LAK on r2SCAN geometries gives GaSb (F-43m) with Hg on 3.12% of the Ga sites (5.5×10²⁰ cm⁻³) (periodic array of neutral dopants, at the undoped r2SCAN+rVV10 lattice, no spin-orbit coupling) (remark: the same calculation in HSE06 missed its lab check) a blue shift of the absorption edge of 0.373 eV, a m*_opt (holes) of 0.327 mₑ and a bare free-carrier plasmon energy of 1.52 eV. TASK on r2SCAN geometries gives aluminum-doped cubic ZnS (space group F-43m), 6.25% Zn-site substitution, 1.6×10²¹ cm⁻³ (periodic neutral impurities, r2SCAN lattice of the undoped host, spin-orbit coupling neglected) (remark: the same calculation in HSE06 missed its lab check; the sampled k-points may miss some valleys) a shift of the absorption edge to higher energy in the dopant-free host with the same number of extra electrons in jellium of 1.027 eV, an electron optical effective mass (undoped host, same electron concentration, jellium background) of 0.485 mₑ and an intraband plasma frequency of the pure host at equal electron doping with a homogeneous neutralizing background of 2.13 eV.